Calculated properties

Crystal & Space group & Functional & DOS near EF (about ±0.2 eV) [states/eV per atom] \\
\hline
La3NiAl5 & P-62m & LDA & 0.706 \\